First-principles data

Q: What does DFT (r2SCAN) give for a sheet of HfSnTe4?
A: The lowest optical phonon at the zone centre (negative if imaginary) is 23.96 cm⁻¹.

Q: What does PET-OMAD-S (machine-learned potential) give for InGa3Sb4 (P-43m)?
A: The lowest optical phonon at the zone centre (negative if imaginary) is 44.17 cm⁻¹.

Task: estimate the AM05 result for CuAgCl2 (R3m).
Answer: lowest optical phonon at the zone centre (negative if imaginary) 21.45 cm⁻¹

Q: What does MACE-MPA-0 (machine-learned potential) give for Sn2Cu2AgPd3 (Pm)?
A: The lowest optical phonon at the zone centre (negative if imaginary) is 53.78 cm⁻¹.